ordered Ge1.5Sn1.5N4 [P-6, #174]; PET-OMat-S (machine-learned potential); polycrystalline shear modulus in the Voigt-Reuss-Hill approximation: 49.39 GPa; E_VRH: 125.8 GPa; c11: 148.9 GPa; c12: 67.40 GPa; c13: 36.36 GPa; c33: 266.1 GPa
NiSi4Ti [F222, #22]; PET-OMat-S (machine-learned potential); polycrystalline shear modulus in the Voigt-Reuss-Hill approximation: 38.83 GPa; E_VRH: 106.3 GPa
double perovskite Cs2F6NaY; PET-OMat-S (machine-learned potential); polycrystalline shear modulus in the Voigt-Reuss-Hill approximation: 16.53 GPa; E_VRH: 42.12 GPa; c11: 49.12 GPa; c12: 21.97 GPa; c44: 18.86 GPa; Poisson's ratio ν_H in the Hill approximation: 0.274
Be2Cd3S5 [R3m, #160]; PET-OMat-S (machine-learned potential); polycrystalline shear modulus in the Voigt-Reuss-Hill approximation: 22.47 GPa; E_VRH: 59.99 GPa; c11: 80.95 GPa; c12: 43.37 GPa; c13: 41.87 GPa; c33: 143.5 GPa